hydroxylated anatase TiO2(001), with 4.7 terminal OH per nm², surface Ti atom (bonded to 6 O; 1.4 Å below the adsorbate-free surface's top heavy atom) beside intact adsorbed HfI4, coverage 0.78 per nm²; HSE06 ΔSCF on r²SCAN+rVV10 geometries (remark: its lab check passed, but had no case like this; the real surface's full reconstruction is left out; its calibration, in a metal, may not carry over; less sure, as electrons probably drifted into a level that the hole pulls down; less sure for a transition metal in a compound); BE(Ti 2p3/2) relative to E_vac of the surface prior to adsorption (single-line experimental calibration): 463.21 eV
clean (100)-oriented TiN surface, surface Ti atom (bonded to 5 N, and to Si of the adsorbate; 0.1 Å below the adsorbate-free surface's top heavy atom; one of 2 alike) beside the adsorbed product of the step Si2Cl6 → SiCl3* + SiCl3* (SiCl3 = trichlorosilyl), surface coverage 0.86 nm⁻²; RPBE ΔSCF on r²SCAN+rVV10 geometries (remark: its lab check passed, but had no case like this; its calibration, in a metal, may not carry over; the product may have lower forms); Ti 2p3/2 core-level binding energy (CLBE, Fermi-level reference, aligned to one measured peak): 454.75 eV